With optB88-vdW//rev-vdW-DF2, we obtain for the Rh(acac)3* → Rh(acac)2* + acac* step on rhodium (111) bearing 0.6 adsorbed acetylacetonate per nm² (1.57 nm² cell, acac: acetylacetonate) (remark: the same calculation in rev-vdW-DF2 missed its lab check on clean surfaces' barriers; any barrier to entering the layer is left out; an earlier saddle may be higher) a transition-state energy referenced to the vapour-phase reactant of -1.02 eV.
Calculations on the reaction Ru(CH2CHCHCH2)(PhEt)* → Ru(CH2CHCHCH2)* + PhEt* on Ru(0001) precovered with 7.5 O per nm² (1.59 nm² cell, PhEt: ethylbenzene) with optB88-vdW//rev-vdW-DF2 (remark: the same calculation in rev-vdW-DF2 missed its lab check on clean surfaces' barriers; the saddle is mainly another motion than the bond's breaking) yield a transition-state energy referenced to the vapour-phase reactant of -2.34 eV and a transition-state destabilisation relative to the clean surface, both energies referenced to the gas (positive = less stable) of 0.80 eV.